First-principles data

Compound	System	Functional	Remark	Result
α-cristobalite SiO$_{2}$(101) slab bearing 4.9 single silanols (≡Si-OH) per square nanometer of surface	band of the bend of OH bonded to Si (mixed with the Si-O stretch of OH bonded to Si; motion of the slab's own bonds; the 2nd highest in wavenumber of 3 such; one mode per cell) at the reacting site before the step Hf-O-H* + HfCl4 → Hf-O-HfCl3* + HCl (earlier: HfCl4 binds at O-H and loses Cl as HCl, then H2O replaces the grafted group's Cl with OH, releasing HCl (three times)), lateral cell size 1.6 nm²	rev-vdW-DF2	such values missed their lab check in r2SCAN+rVV10	wave number (harmonic) 977 cm⁻¹
B adsorbed on Ni/Si-terminated NiSi(010)	axis convention b < a < c, θ(B) = 1.7 nm⁻², most favourable site	r2SCAN+rVV10 on rescaled rev-vdW-DF2 geometries	the same calculation in rev-vdW-DF2 missed its lab check on pure metals	boron adsorption energy ΔE$_{ads}$ referenced to BH$_{3}$(g) − 3/2 H$_{2}$(g) (negative values are exothermic) -0.47 eV